Calculated properties

Ca4Sn2N (I41/amd), (001) surface, 21.5 Å film
functional: TM
remark: doubtful: it includes the strain energy of another functional's geometry
surface energy: 0.68 J/m²

Mg8Pt2Ni(110) (C2/m), 4.3 Å film
functional: SOGGA
remark: doubtful: it includes the strain energy of another functional's geometry
surface energy: 1.11 J/m²

DyVO4 (I41/amd), (110) surface, 5.0 Å film
functional: HSEsol
remark: doubtful: it includes the strain energy of another functional's geometry
surface energy: 0.73 J/m²

YPt2Cu2(100) (I4/mmm), 3.7 Å film
functional: r2SCAN
surface energy: 1.52 J/m²

Ti2Pt3(001) (Cmcm), 4.6 Å film
functional: r2SCAN
surface energy: 1.63 J/m²

Li2BaGeO4 (I-42m), (100) surface, 8.1 Å film
functional: r2SCAN+D3(BJ)-ATM
remark: doubtful: it includes the strain energy of another functional's geometry
surface energy: 1.03 J/m²

Hf5CN4(100) (C2/m), 4.6 Å film
functional: HSEsol
remark: doubtful: it includes the strain energy of another functional's geometry
surface energy: 2.98 J/m²

SrCu2In5(001) (C2/m), 8.1 Å film
functional: MACE-MPA-0 (machine-learned potential)
surface energy: 0.53 J/m²